Relaxed structures from a DFT study of interstitial H at the (011) twin boundary in monoclinic HfO2

They can include metastable forms and reference structures, such as a clean host or a free molecule. Learned potentials proposed many of the starting structures, and made any amorphous part.

A periodic cell (HHf108O216, charge +1), relaxed in r2SCAN:
325
Lattice="9.3556 -7.3571 0 5.9847 7.3571 0 -0.0218 0.1695 32.8333" pbc="T T T"
O 6.651 -4.259 0.158
O 11.764 -4.259 0.157
O 7.521 3.098 0.159
O 4.441 -0.765 0.288
O 9.554 -0.765 0.288
O 14.667 -0.765 0.288
Hf 3.433 1.233 0.322
Hf 8.546 1.233 0.322
Hf 13.661 1.233 0.322
O 9.146 -4.482 0.383
Hf 8.345 -2.562 0.387
O 4.903 2.875 0.383
O 10.017 2.875 0.382
Hf 4.103 4.795 0.388
Hf 9.217 4.796 0.388
O 1.557 0.798 0.935
O 6.671 0.797 0.936
O 11.785 0.798 0.934
O 7.222 -1.78 1.825
O 12.335 -1.78 1.825
O 8.094 5.577 1.825
O 8.546 -6.235 2.141
O 4.304 1.122 2.141
O 9.418 1.122 2.141
Hf 10.291 -4.826 2.182
O 4.488 -2.717 2.161
O 9.601 -2.717 2.161
Hf 6.049 2.532 2.182
Hf 11.162 2.531 2.181
O 5.359 4.64 2.161
Hf 5.599 -0.691 2.368
Hf 10.712 -0.692 2.368
Hf 6.47 6.665 2.367
O 6.911 -4.248 3.023
O 2.669 3.109 3.023
O 7.783 3.109 3.022
O 1.472 0.803 3.403
O 6.585 0.804 3.403
O 11.699 0.803 3.402
Hf 8.056 -2.61 3.674
Hf 13.17 -2.61 3.674
Hf 8.928 4.747 3.674
O 3.982 -0.684 3.914
O 9.096 -0.684 3.914
O 14.209 -0.684 3.913
O 9.193 -4.466 4.076
Hf 3.339 1.349 4.061
Hf 8.453 1.349 4.06
Hf 13.565 1.348 4.06
O 4.951 2.892 4.076
O 10.065 2.891 4.077
O 6.281 -1.724 4.183
O 11.394 -1.725 4.183
O 7.151 5.631 4.181
O 2.269 2.114 5.627
O 7.384 2.115 5.626
O 12.494 2.112 5.627
O 3.579 -2.55 5.706
O 8.692 -2.549 5.706
O 4.45 4.808 5.707
Hf 5.18 -1.056 5.768
Hf 10.293 -1.057 5.768
Hf 6.053 6.301 5.766
O 8.757 -6.376 5.861
O 4.516 0.981 5.862
O 9.629 0.981 5.864
Hf 9.834 -4.419 6.126
Hf 5.593 2.942 6.126
Hf 10.705 2.94 6.127
O 5.865 -2.823 6.743
O 10.977 -2.823 6.747
O 1.812 -0.468 6.677
O 6.921 -0.466 6.683
O 12.034 -0.467 6.682
O 6.738 4.537 6.745
Hf 2.948 1.103 7.369
Hf 8.059 1.105 7.368
Hf 13.174 1.105 7.368
O 8.271 -4.312 7.624
Hf 7.631 -2.268 7.63
Hf 12.745 -2.268 7.63
O 4.027 3.045 7.624
O 9.143 3.048 7.629
Hf 8.506 5.091 7.632
O 14.313 -0.78 7.747
O 4.087 -0.78 7.753
O 9.198 -0.781 7.751
O 10.541 -5.371 7.931
O 6.303 2 7.93
O 11.417 1.997 7.937
O 6.487 -1.642 9.217
O 11.606 -1.63 9.217
O 7.37 5.728 9.214
O 3.594 1.147 9.403
O 8.707 1.146 9.401
O 13.82 1.149 9.399
Hf 9.407 -4.728 9.498
O 3.664 -2.68 9.536
O 8.766 -2.681 9.522
Hf 5.162 2.634 9.496
Hf 10.275 2.63 9.5
O 4.525 4.679 9.52
Hf 4.735 -0.735 9.775
Hf 9.847 -0.746 9.769
Hf 5.606 6.616 9.762
O 6.042 -4.162 10.424
O 11.172 -4.174 10.399
O 5.884 0.838 10.439
O 6.924 3.192 10.411
O 0.759 0.83 10.467
O 10.985 0.828 10.461
Hf 7.2 -2.579 11
Hf 12.312 -2.578 11.004
Hf 8.073 4.783 11.008
O 3.167 -0.623 11.286
O 8.277 -0.617 11.295
O 13.393 -0.62 11.28
Hf 7.62 1.417 11.349
O 8.346 -4.446 11.437
Hf 2.507 1.413 11.362
Hf 12.729 1.412 11.362
O 4.103 2.911 11.439
O 9.21 2.908 11.448
O 10.515 -1.762 11.527
O 6.289 5.615 11.515
O 5.459 -1.673 11.562
O 10.763 -5.272 12.962
O 6.487 2.008 12.96
O 11.621 2.053 12.96
O 7.832 -2.542 13.069
O 12.961 -2.524 13.065
Hf 4.309 -1.014 13.104
Hf 9.447 -0.996 13.088
O 8.714 4.835 13.078
Hf 5.222 6.368 13.071
O 3.696 1.036 13.244
O 13.935 1.041 13.225
O 8.799 1.027 13.254
Hf 8.995 -4.409 13.448
Hf 4.739 2.972 13.459
Hf 9.85 2.955 13.461
O 11.32 -0.453 13.725
O 1.108 -0.446 13.751
O 6.094 -0.489 14.018
O 5.024 -2.803 14.067
O 10.109 -2.747 14.144
O 5.9 4.608 14.092
Hf 2.081 1.045 14.776
Hf 12.302 1.039 14.759
Hf 7.191 1.077 14.775
Hf 6.77 -2.289 14.929
Hf 11.869 -2.17 14.93
O 7.441 -4.316 14.965
O 3.384 -0.765 15.05
O 8.424 -0.798 15.021
O 13.611 -0.764 15.005
O 3.175 3.089 14.961
O 8.3 3.09 14.977
Hf 7.61 5.19 14.982
O 9.813 -5.227 15.323
O 5.576 2.229 15.314
O 10.708 2.157 15.325
O 11.218 -0.458 16.177
O 0.996 -0.445 16.217
O 6.153 0.045 16.581
Hf 9.545 2.91 16.746
Hf 4.383 2.955 16.73
Hf 8.698 -4.46 16.766
O 5.372 -2.546 16.841
O 7.884 -2.546 16.755
O 12.965 -2.499 16.77
Hf 9.381 -0.935 16.818
Hf 14.46 -0.862 16.841
O 8.451 1.12 16.76
O 8.783 4.836 16.794
Hf 4.23 -0.808 16.886
O 13.454 1.119 16.871
O 3.196 1.163 16.858
O 10.368 -2.772 17.034
O 6.123 4.621 16.984
O 10.73 2.183 18.216
O 9.805 -5.258 18.255
Hf 6.976 0.916 18.251
O 5.479 2.186 18.253
Hf 6.667 -2.391 18.516
Hf 11.768 -2.381 18.549
Hf 7.508 4.965 18.507
O 8.166 -0.866 18.574
O 13.284 -0.864 18.608
O 3.046 -0.841 18.587
O 8.274 2.98 18.608
O 7.424 -4.339 18.657
O 3.16 3.025 18.695
Hf 12.306 1.044 18.767
Hf 2.081 1.055 18.777
O 5.631 -0.582 18.95
O 10.778 -0.539 18.952
O 6.55 6.805 18.969
O 5.061 -2.91 19.7
O 10.178 -2.929 19.772
O 5.954 4.421 19.769
Hf 8.958 -4.505 20.125
Hf 4.761 2.845 20.132
Hf 9.82 2.904 20.083
O 3.629 0.967 20.33
O 8.81 0.987 20.323
O 13.825 0.973 20.318
H 7.824 1.271 20.26
Hf 4.228 -1.082 20.433
Hf 9.344 -1.111 20.417
Hf 5.112 6.275 20.425
O 7.782 -2.523 20.52
O 12.919 -2.529 20.537
O 8.669 4.827 20.51
O 10.589 -5.673 20.629
O 6.474 1.62 20.573
O 11.448 1.717 20.611
O 5.516 -1.429 21.949
O 10.641 -1.418 21.939
O 6.4 5.933 21.951
O 8.274 -4.487 22.121
O 4.054 2.854 22.136
O 9.125 2.883 22.124
Hf 2.47 1.409 22.227
Hf 12.683 1.412 22.212
O 3.13 -0.615 22.318
O 8.25 -0.596 22.306
O 13.37 -0.6 22.315
Hf 7.548 1.423 22.361
Hf 7.138 -2.558 22.54
Hf 12.257 -2.56 22.535
Hf 8.007 4.792 22.539
O 5.894 -4.107 22.93
O 11.015 -4.11 22.929
O 6.738 3.254 22.958
O 0.822 0.876 23.336
O 11.038 0.878 23.329
O 5.916 0.871 23.384
Hf 4.684 -0.696 23.795
Hf 9.823 -0.682 23.778
Hf 5.578 6.687 23.78
O 3.599 -2.632 23.995
O 8.713 -2.629 23.988
O 4.462 4.73 23.999
Hf 9.378 -4.659 24.085
Hf 5.098 2.708 24.119
Hf 10.259 2.704 24.086
O 3.556 1.235 24.194
O 8.684 1.246 24.2
O 13.798 1.245 24.183
O 6.343 -1.777 24.353
O 11.456 -1.775 24.351
O 7.218 5.578 24.356
O 10.623 -5.051 25.631
O 6.381 2.312 25.638
O 11.499 2.309 25.628
O 4.032 -0.716 25.805
O 9.149 -0.706 25.797
O 14.265 -0.706 25.8
Hf 7.591 -2.167 25.919
Hf 12.7 -2.161 25.92
Hf 8.453 5.182 25.926
O 8.258 -4.193 25.991
O 4.009 3.163 25.998
O 9.13 3.161 25.996
Hf 2.894 1.196 26.229
Hf 8.014 1.203 26.24
Hf 13.136 1.204 26.219
O 11.899 -0.341 26.649
O 1.669 -0.349 26.655
O 6.785 -0.344 26.652
O 5.957 -2.717 27.054
O 11.069 -2.715 27.052
O 6.826 4.638 27.063
Hf 9.828 -4.266 27.46
Hf 5.584 3.089 27.466
Hf 10.703 3.09 27.462
O 8.718 -6.223 27.672
O 4.472 1.131 27.672
O 9.588 1.133 27.677
Hf 5.149 -0.885 27.789
Hf 10.265 -0.883 27.786
Hf 6.017 6.474 27.79
O 3.576 -2.339 27.866
O 8.689 -2.335 27.861
O 4.444 5.02 27.863
O 7.201 1.948 28.046
O 2.087 1.951 28.041
O 12.319 1.952 28.036
O 6.393 -1.172 29.365
O 11.505 -1.173 29.363
O 7.263 6.186 29.365
O 9.188 -4.301 29.459
O 4.946 3.054 29.462
O 10.062 3.054 29.461
Hf 7.632 -5.748 29.569
Hf 3.39 1.607 29.572
Hf 8.507 1.609 29.576
O 4.02 -0.445 29.672
O 9.134 -0.444 29.671
O 14.246 -0.444 29.67
Hf 8.022 -2.338 29.883
Hf 13.134 -2.339 29.885
Hf 8.892 5.019 29.885
O 6.803 -3.905 30.233
O 11.916 -3.905 30.234
O 7.675 3.452 30.235
O 1.941 1.069 31.007
O 7.055 1.069 31.01
O 12.167 1.069 31.004
Hf 5.548 -0.513 31.232
Hf 10.661 -0.513 31.232
Hf 6.419 6.844 31.231
O 4.46 -2.493 31.332
O 9.573 -2.493 31.332
O 5.331 4.864 31.332
O 8.808 -5.966 31.385
O 4.566 1.39 31.387
O 9.68 1.39 31.388
Hf 10.35 -4.459 31.472
Hf 6.108 2.898 31.474
Hf 11.223 2.899 31.472
O 7.179 -1.582 31.744
O 12.292 -1.582 31.744
O 8.05 5.776 31.745

A periodic cell (HHf108O216, charge +1), relaxed in r2SCAN:
325
Lattice="9.3556 -7.3571 0 5.9847 7.3571 0 -0.0218 0.1695 32.8333" pbc="T T T"
O 4.268 -3.274 0.488
O 9.383 -3.274 0.486
O 5.14 4.083 0.486
Hf 10.417 -5.134 0.633
O 2.07 0.225 0.606
O 7.184 0.225 0.606
O 12.297 0.225 0.606
Hf 6.174 2.223 0.632
Hf 11.288 2.222 0.632
O 6.769 -3.492 0.694
O 11.882 -3.492 0.693
Hf 5.978 -1.569 0.703
Hf 11.091 -1.569 0.702
O 7.64 3.865 0.693
Hf 6.849 5.788 0.702
O 8.541 -5.576 1.254
O 4.299 1.78 1.253
O 9.413 1.78 1.253
O 4.854 -0.79 2.143
O 9.967 -0.791 2.143
O 5.726 6.568 2.143
Hf 7.925 -3.835 2.49
O 7.233 -1.727 2.477
O 12.346 -1.727 2.476
O 1.934 2.116 2.455
O 7.048 2.116 2.454
O 12.16 2.116 2.455
Hf 3.683 3.522 2.488
Hf 8.797 3.522 2.488
O 8.104 5.63 2.476
Hf 3.231 0.302 2.68
Hf 8.345 0.301 2.679
Hf 13.458 0.301 2.679
O 4.539 -3.254 3.345
O 9.652 -3.255 3.345
O 5.412 4.103 3.342
O 8.458 -5.561 3.718
O 4.217 1.797 3.717
O 9.33 1.797 3.717
Hf 5.688 -1.619 3.988
Hf 10.802 -1.619 3.987
Hf 6.56 5.738 3.987
O 1.615 0.309 4.229
O 6.729 0.309 4.23
O 11.842 0.308 4.229
Hf 10.325 -5.016 4.374
O 6.824 -3.474 4.395
O 11.938 -3.473 4.393
Hf 6.085 2.342 4.372
Hf 11.197 2.341 4.374
O 7.696 3.884 4.394
O 3.915 -0.729 4.501
O 9.028 -0.731 4.501
O 14.141 -0.732 4.5
O 9.255 -4.254 5.946
O 5.015 3.105 5.943
O 10.126 3.102 5.946
O 6.324 -1.555 6.025
O 11.439 -1.556 6.024
O 7.197 5.803 6.025
Hf 2.812 -0.063 6.08
Hf 7.927 -0.065 6.08
Hf 13.041 -0.064 6.08
O 2.148 1.974 6.18
O 7.261 1.974 6.181
O 12.374 1.972 6.181
Hf 7.465 -3.427 6.441
Hf 3.224 3.934 6.439
Hf 8.337 3.933 6.441
O 8.798 -6.832 6.998
O 4.552 0.527 7.004
O 9.666 0.525 7.003
O 3.499 -1.83 7.059
O 8.61 -1.831 7.063
O 13.726 -1.828 7.062
Hf 9.935 -5.262 7.685
Hf 5.691 2.098 7.68
Hf 10.807 2.096 7.685
O 5.904 -3.32 7.943
O 11.016 -3.32 7.942
Hf 5.263 -1.276 7.945
Hf 10.377 -1.276 7.945
O 6.778 4.043 7.947
Hf 6.137 6.085 7.948
O 1.719 0.215 8.073
O 6.83 0.213 8.071
O 11.944 0.211 8.071
O 3.937 2.994 8.248
O 8.175 -4.375 8.253
O 9.052 2.991 8.256
O 4.118 -0.653 9.537
O 9.241 -0.643 9.537
O 14.357 -0.634 9.536
O 10.583 -5.217 9.725
O 6.343 2.144 9.717
O 11.453 2.142 9.723
Hf 7.039 -3.736 9.816
Hf 12.149 -3.733 9.809
O 6.401 -1.69 9.842
O 11.514 -1.692 9.846
Hf 7.913 3.628 9.815
O 7.282 5.675 9.855
Hf 7.485 0.245 10.08
Hf 12.592 0.25 10.085
Hf 2.366 0.258 10.091
O 8.806 -3.185 10.726
O 4.557 4.187 10.724
O 9.66 4.19 10.748
O 7.746 -5.535 10.788
O 3.522 1.831 10.751
O 8.618 1.822 10.782
Hf 4.836 -1.584 11.318
Hf 9.95 -1.594 11.327
Hf 5.703 5.78 11.327
O 0.803 0.374 11.61
O 5.915 0.374 11.607
O 11.02 0.368 11.603
Hf 5.262 2.414 11.639
Hf 9.488 -4.954 11.684
Hf 10.362 2.405 11.684
O 5.979 -3.452 11.763
O 11.094 -3.464 11.772
O 8.154 -0.773 11.84
O 13.275 -0.747 11.844
O 6.846 3.911 11.761
O 3.098 -0.672 11.888
O 8.393 -4.291 13.294
O 4.131 3.002 13.271
O 9.26 3.052 13.285
O 5.465 -1.538 13.394
O 10.583 -1.546 13.392
Hf 1.948 -0.016 13.425
Hf 7.1 -0.018 13.394
Hf 12.186 -0.009 13.397
O 6.347 5.832 13.394
O 6.458 2.025 13.536
O 10.678 -5.336 13.582
O 11.561 2.027 13.552
Hf 6.621 -3.421 13.774
Hf 11.713 -3.417 13.787
Hf 7.504 3.969 13.77
O 8.957 0.536 14.052
O 14.047 0.535 14.095
O 2.663 -1.798 14.392
O 12.873 -1.792 14.416
O 3.723 0.529 14.368
O 7.742 -1.759 14.455
Hf 4.929 2.092 15.016
Hf 9.054 -5.324 15.114
Hf 9.928 2.032 15.098
O 5.066 -3.311 15.289
O 10.195 -3.277 15.312
Hf 4.405 -1.278 15.252
Hf 9.487 -1.176 15.283
O 6.061 0.238 15.334
O 11.24 0.22 15.335
O 5.927 4.064 15.263
Hf 5.212 6.168 15.297
O 0.977 0.198 15.352
O 8.315 3.147 15.644
O 7.439 -4.231 15.652
O 3.237 3.134 15.683
O 8.845 0.557 16.5
O 13.983 0.539 16.56
H 3.34 1.869 16.63
O 3.66 1.008 16.997
Hf 6.321 -3.437 17.091
Hf 11.399 -3.386 17.098
O 5.508 -1.516 17.07
O 10.599 -1.489 17.108
O 6.008 2.112 17.148
Hf 7.117 3.835 17.079
O 6.376 5.779 17.117
O 10.195 -5.224 17.173
O 3.007 -1.504 17.179
Hf 1.736 0.107 17.194
Hf 6.99 0.097 17.159
Hf 12.087 0.143 17.176
O 11.083 2.123 17.18
O 8 -1.755 17.315
O 13.096 -1.751 17.293
O 8.336 3.16 18.526
O 7.427 -4.249 18.567
O 3.159 3.148 18.58
Hf 4.273 -1.372 18.866
Hf 9.376 -1.365 18.867
O 0.667 0.133 18.927
O 5.799 0.122 18.891
O 10.902 0.152 18.929
Hf 5.114 5.955 18.861
O 5.042 -3.328 18.966
O 10.136 -3.335 18.965
O 5.88 3.984 18.966
Hf 9.047 -5.309 19.096
Hf 4.749 2.004 19.055
Hf 9.932 2.051 19.083
O 8.395 0.47 19.249
O 13.521 0.452 19.282
O 3.369 0.433 19.492
O 2.635 -1.93 19.994
O 7.789 -1.918 20.065
O 12.888 -1.916 20.062
Hf 6.576 -3.487 20.446
Hf 11.682 -3.493 20.444
Hf 7.421 3.85 20.422
O 10.574 -5.394 20.64
O 6.324 1.956 20.616
O 11.451 1.982 20.634
Hf 6.952 -0.074 20.742
O 5.404 -1.529 20.848
O 10.512 -1.522 20.842
Hf 1.847 -0.096 20.78
Hf 12.074 -0.075 20.752
O 6.257 5.811 20.838
O 8.207 -4.658 20.942
O 3.968 2.724 20.932
O 9.07 2.696 20.926
O 3.122 -0.486 22.289
O 8.258 -0.422 22.255
O 13.375 -0.431 22.263
O 5.9 -3.492 22.444
O 11.008 -3.491 22.446
O 6.773 3.857 22.433
Hf 9.444 -4.953 22.546
Hf 5.194 2.403 22.524
Hf 10.308 2.407 22.536
O 0.758 0.385 22.64
O 5.869 0.387 22.627
O 10.991 0.393 22.628
Hf 4.766 -1.575 22.868
Hf 9.868 -1.566 22.86
Hf 5.627 5.781 22.862
O 8.629 -3.116 23.251
O 4.39 4.234 23.256
O 9.507 4.232 23.258
O 3.547 1.859 23.631
O 8.67 1.864 23.646
O 7.8 -5.492 23.652
Hf 2.33 0.309 24.107
Hf 7.438 0.319 24.094
Hf 12.555 0.317 24.097
O 6.342 -1.64 24.315
O 11.448 -1.64 24.308
O 7.204 5.71 24.314
Hf 7.002 -3.67 24.407
Hf 12.113 -3.67 24.403
Hf 7.87 3.685 24.403
O 10.551 -5.127 24.505
O 6.307 2.229 24.499
O 11.422 2.232 24.501
O 3.977 -0.782 24.68
O 9.083 -0.779 24.669
O 14.194 -0.787 24.673
O 8.253 -4.064 25.949
O 4.006 3.286 25.945
O 9.121 3.292 25.947
O 1.667 0.277 26.12
O 6.781 0.283 26.117
O 11.893 0.281 26.116
Hf 5.222 -1.179 26.239
Hf 10.331 -1.179 26.231
Hf 6.087 6.175 26.234
O 5.886 -3.208 26.312
O 10.999 -3.206 26.309
O 6.755 4.147 26.312
Hf 9.889 -5.167 26.538
Hf 5.648 2.19 26.536
Hf 10.76 2.191 26.536
O 4.419 0.644 26.975
O 9.532 0.644 26.97
O 14.644 0.643 26.969
O 3.587 -1.73 27.372
O 8.699 -1.729 27.368
O 4.456 5.627 27.369
Hf 7.461 -3.279 27.775
Hf 3.217 4.077 27.773
Hf 8.331 4.078 27.774
O 2.104 2.12 27.989
O 7.219 2.121 27.991
O 12.332 2.121 27.989
Hf 2.781 0.104 28.101
Hf 7.895 0.107 28.099
Hf 13.006 0.105 28.098
O 6.322 -1.349 28.181
O 11.432 -1.349 28.178
O 7.19 6.006 28.18
O 9.076 -4.416 28.357
O 4.835 2.942 28.355
O 9.948 2.941 28.356
O 4.023 -0.183 29.683
O 9.136 -0.183 29.681
O 14.249 -0.183 29.68
O 6.821 -3.315 29.777
O 11.934 -3.315 29.776
O 7.692 4.042 29.777
Hf 10.378 -4.761 29.885
Hf 6.135 2.597 29.884
Hf 11.249 2.597 29.884
O 1.65 0.544 29.987
O 6.764 0.544 29.987
O 11.877 0.544 29.986
Hf 5.653 -1.349 30.198
Hf 10.766 -1.349 30.196
Hf 6.524 6.008 30.197
O 4.438 -2.918 30.557
O 9.551 -2.918 30.556
O 5.309 4.44 30.556
O 8.932 -5.3 31.331
O 4.69 2.058 31.331
O 9.803 2.058 31.33
Hf 3.179 0.475 31.545
Hf 8.293 0.475 31.545
Hf 13.406 0.475 31.544
O 7.204 -1.502 31.648
O 12.317 -1.502 31.647
O 8.075 5.855 31.648
O 2.199 2.378 31.701
O 7.312 2.377 31.702
O 12.426 2.377 31.701
Hf 7.978 -3.469 31.785
Hf 3.736 3.888 31.784
Hf 8.849 3.888 31.785
O 4.808 -0.595 32.063
O 9.922 -0.595 32.062
O 5.679 6.762 32.062
